Simulation summary

formula & space group & system & theory & result \\
\hline
GaInSSe & P-3m1, no. 164 & point defect V$_{\mathrm{Ga}}^{0}$, 32-atom cell, chemical potentials of the pure elements & PBE+D3(BJ) & formation enthalpy 2.44 eV \\
SnHfS$_4$ & Pc, no. 7 & (0 1 0)-oriented surface, 12.6 Å thick & PBE0@PBE & calculated smallest direct gap 2.229 eV \\
titanium monocarbide & - & (001)-oriented film, ~11 Å thick, outermost Ti replaced by Nb & DFT-PBE & density of states within about 0.2 eV of the Fermi energy 0.226 states/eV per atom \\
Ruddlesden-Popper rubidium tetrachlorocadmate & - & (1 0 0)-oriented surface, 5.2 Å thick & DFT-r2SCAN & electron affinity χ 2.43 eV \\
poitevinite (H$_2$CuSO$_5$) & - & nanosheet, layer number N = 1 & PBE+D3(BJ) & electron effective mass 5.34 m₀ \\
β-gold monoselenide & - & point defect P$_{\mathrm{Se}}$, sublattice concentration 1/18 & PBE+D3(BJ) & unit-cell edge length a 7.563 Å; cell length b 3.756 Å; unit cell dimension c 6.549 Å; ⟨d⟩ from the doped site to its 3 NNs 2.403 Å; atomic volume change ΔΩ/Ω$_0$ -2.191 % \\
Co$_6$NbGe$_6$ & P6/mmm, no. 191 & (10-11)-oriented surface, 11.2 Å thick & DFT-r2SCAN & work function Φ 4.92 eV \\
WGeSi & I4mm, no. 107 & point defect Cr$_{\mathrm{W}}$, sublattice concentration 1/9 & DFT-PBE & density of states within about 0.4 eV of the Fermi energy 0.226 states/eV per atom \\
ZnCaO$_2$ & P3m1, no. 156 & point defect Y$_{\mathrm{Ca}}$ (site 1 of 3), sublattice concentration 1/12 & DFT-PBEsol & unit-cell edge length a 3.592 Å; unit cell dimension c 15.46 Å; ⟨d⟩ from the doped site to its 4 NNs 2.134 Å; atomic volume change ΔΩ/Ω$_0$ 0.132 % \\
PtAu & - & (110)-oriented film, ~8 Å thick, outermost Au replaced by Al & DFT (LDA) & density of states within about 0.2 eV of the Fermi energy 0.430 states/eV per atom \\
GST124 & R3m, no. 160 & - & rev-vdW-DF2 & average volume per atom 32.1 Å³/atom \\
antimony(III) telluride & R-3m, no. 166 & nanosheet, 2L & PBEsol+D3(BJ) & ionization energy 4.74 eV \\